compound  space group  theory  polycrystalline shear wave velocity [km s⁻¹]  elastic-constant Debye temperature TD [K]
Cs3Bi3Se5S  Cm  GGA-PBEsol  1.708  177.6
Ga3AlBP5  R3m  GGA-PBEsol  3.923  490.6
Mg5CdTeS2Se3  Pmm2  PET-OMat-S (machine-learned potential)  2.910  346.5
K2TeS2  Cmc21  HISS  1.743  186.5
InAl3P2Sb2  Amm2  PET-MAD-S 1.6 (machine-learned potential)  2.795  313.1
HgZn3Te2S2  Cm  Stillinger-Weber (force field)  2.123  241.9
TiFeCo3Au  R3m  MACE-MPA-0 (machine-learned potential)  2.706  385.2
Na4KI5  Immm  GGA-PBEsol  1.502  152.4
InGaAlN3  Cm  GGA-PBEsol  3.932  565.8
Pd8SiGe3  I4mm  PET-OMat-S (machine-learned potential)  1.782  240.2
Hf3Nb5Ru4  I4/mmm  MACE-MPA-0 (machine-learned potential)  2.280  295.5
GdIr2Ga2  I4/mmm  r²SCAN  2.175  277.2
Al8PAs6Sb  R3m  GGA-PBEsol  3.242  376.3
Ir5RhCo4  Amm2  PET-OMat-S (machine-learned potential)  3.072  430.9
TaNb7AlGaGe2  P1  PET-MAD-S 1.6 (machine-learned potential)  3.405  437.0
AlB4N5  Imm2  GGA-PBEsol  8.753  1524